Computed values

Q: What does HSE06 give for ordered Na$_{0.5}$Li$_{0.5}$TiS$_{2}$ in P2/m (superlattice period 1 + 1)?
A: The density of states within about 0.4 eV of the Fermi energy is 0.397 states/eV per atom.

Task: estimate the r2SCAN+SOC result for MgCdY6Al4 in P4/mmm (1 + 1 superlattice).
Answer: density of states within about 0.4 eV of the Fermi energy 0.512 states/eV per atom

Q: What does WC give for Ni$_{4}$Si in Cmmm?
A: The density of states within about 0.4 eV of the Fermi energy is 1.105 states/eV per atom.

Task: estimate the BLYP result for Ti$_{4}$In in Immm.
Answer: density of states within about 0.4 eV of the Fermi energy 1.359 states/eV per atom

Q: What does r2SCAN give for monoclinic W2NbTiC3 in Cm (1/1 superlattice)?
A: The density of states within about 0.4 eV of the Fermi energy is 0.315 states/eV per atom.

Task: estimate the PBEsol result for Ba2TaNbO6 in P4/mmm (1 + 1 superlattice).
Answer: density of states within about 0.4 eV of the Fermi energy 0.242 states/eV per atom

Task: estimate the r2SCAN result for A15 Mo$_{3}$Ga (remark: doubtful: the k-mesh, or the interpolation on it, may be too coarse).
Answer: density of states within about 0.4 eV of the Fermi energy 0.438 states/eV per atom

Q: What does HSEsol give for orthorhombic PtSi in Pnma?
A: The density of states within about 0.4 eV of the Fermi energy is 0.182 states/eV per atom.

Q: What does optB88-vdW give for TiRhCu4 in F-43m (remark: doubtful: the average over energy may be far from the value at the Fermi level itself, and can even change the other way)?
A: The density of states within about 0.4 eV of the Fermi energy is 0.651 states/eV per atom.

Task: estimate the LDA result for MnFeCo$_{6}$Ga$_{4}$ in Cmmm (superlattice period 1 + 1).
Answer: density of states within about 0.4 eV of the Fermi energy 0.727 states/eV per atom, spin polarization P close to the Fermi level 6.00 % and maximum spin magnetic moment on a single atom 2.815 μ_B

Q: What does r2SCAN+D3(BJ)-ATM give for Ta2W in P4/mmm?
A: The density of states within about 0.4 eV of the Fermi energy is 0.893 states/eV per atom.

Q: What does PBEsol give for NbWC2 in Pmc21 (2 + 2 superlattice)?
A: The density of states within about 0.4 eV of the Fermi energy is 0.551 states/eV per atom.

Q: What does LDA give for VPdAu in Pmmm (superlattice period 1 + 1)?
A: The density of states within about 0.4 eV of the Fermi energy is 0.849 states/eV per atom.

Task: estimate the HSE12s+SOC result for AgAuIn2 in Pmc21 (1 + 1 superlattice).
Answer: density of states within about 0.4 eV of the Fermi energy 0.287 states/eV per atom

Task: estimate the HSE06 result for Hf2TiN in Cmmm.
Answer: density of states within about 0.4 eV of the Fermi energy 0.427 states/eV per atom

Task: estimate the PBEsol result for EuCuSeF in P4/nmm.
Answer: density of states within about 0.4 eV of the Fermi energy 1.844 states/eV per atom, spin polarization P close to the Fermi level 99.61 % and maximum spin magnetic moment on a single atom 6.625 μ_B

Task: estimate the rSCAN result for Hf$_{3}$Nb$_{3}$Si$_{2}$ in R32 (superlattice period 1 + 1).
Answer: density of states within about 0.4 eV of the Fermi energy 1.081 states/eV per atom

Task: estimate the r2SCAN result for rock salt zinc telluride in Fm$\bar{3}$m.
Answer: density of states within about 0.4 eV of the Fermi energy 0.431 states/eV per atom

Task: estimate the HSE06 result for Fe3AlGe2 in P4/mmm.
Answer: density of states within about 0.4 eV of the Fermi energy 0.230 states/eV per atom

Q: What does WC give for Ti$_{4}$Fe$_{2}$IrRh in P4/mmm (superlattice period 1 + 1)?
A: The density of states within about 0.4 eV of the Fermi energy is 0.819 states/eV per atom, the spin polarization P close to the Fermi level is 31.83 %, the maximum spin magnetic moment on a single atom is 1.095 μ_B, the magnetocrystalline anisotropy energy E$_{MCA}$ (positive favors an easy axis) is -0.001 meV per atom, the K$_{u}$ is -0.008 MJ/m³ and the orbital part of the moment on the most strongly magnetic element is 0.011 μ_B.

Q: What does LDA give for W$_{2}$IrCo in P4/mmm?
A: The density of states within about 0.4 eV of the Fermi energy is 0.634 states/eV per atom.

Task: estimate the HSE06 result for ordered Cd$_{0.5}$Hg$_{0.5}$Te in P4/mmm (superlattice period 1 + 1).
Answer: density of states within about 0.4 eV of the Fermi energy 0.347 states/eV per atom

Task: estimate the PBEsol result for LaFePdSb$_{2}$ in P4/nmm.
Answer: density of states within about 0.4 eV of the Fermi energy 0.854 states/eV per atom

Q: What does WC give for Co$_{2}$Ag in I4/mmm?
A: The density of states within about 0.4 eV of the Fermi energy is 0.905 states/eV per atom, the spin polarization P close to the Fermi level is -61.39 %, the maximum spin magnetic moment on a single atom is 1.645 μ_B, the magnetocrystalline anisotropy energy E$_{MCA}$ (positive favors an easy axis) is -0.046 meV per atom, the K$_{u}$ is -0.573 MJ/m³ and the orbital part of the moment on the most strongly magnetic element is 0.080 μ_B.